Simulation summary

formula  space group  system  theory  remark  result
ordered WGe0.5Si1.5  No. 65  v_Si^{0} (next to 2 Ge, 3 Si and 5 W), 24-site supercell  DFT-r2SCAN  -  D(E) averaged from about 0.4 eV below to about 0.4 eV above EF 0.311 states/eV per atom
MgCu2 Laves phase  -  -  DFT-r2SCAN  -  D(E) averaged from about 0.4 eV below to about 0.4 eV above EF 0.366 states/eV per atom
MoSSe  No. 6  freestanding sheet, 1L  DFT (LDA)  doubtful  CBM depth below vacuum 4.35 eV
ordered Zr0.25Ti0.75Si2  No. 38  -  DFT (LDA)  -  D(E) averaged from about 0.4 eV below to about 0.4 eV above EF 0.293 states/eV per atom
B3SbAs2  Imm2  (010) surface, 20.9 Å film  DFT-r2SCAN  -  average nearest-neighbour interatomic distance 2.097 Å; slab thickness between the outermost nuclei 19.62 Å; shortest interatomic distance 2.067 Å
TiRuNiAl  No. 99  (110) facet, 10.7 Å thick layer  DFT-PBE  -  D(E) averaged from about 0.2 eV below to about 0.2 eV above EF 0.438 states/eV per atom
TaNbO5  No. 25  Nb_Ta^{0}, 28-atom supercell, elemental reference states  revPBE  doubtful: it includes the strain energy of another functional's geometry  defect formation energy 0.69 eV
GaP  -  slab model of the (110) surface, about 8 Å thick, with nitrogen in place of the outermost phosphorus  DFT-PBEsol  doubtful: the gap is so narrow that the bands may be crossed or inverted  calculated minimum direct band gap 0.181 eV